Calculated properties

LAK gives K₃Au₅In in Imma (at the r2SCAN equilibrium geometry, lattice constants ordered a < c < b) a Sharvin conductance per unit area through the (111) plane of 0.211 ×10¹⁵ S/m².